{"compound": "ZnMgO2", "space_group": "#156", "system": "biaxially strained by -0.8% in the (0001) plane", "method": "PET-MAD-S 1.6 (machine-learned potential)", "energy relative to the unstrained cell [meV/atom]": 1.025, "mean in-plane stress, positive in tension [GPa]": -1.747}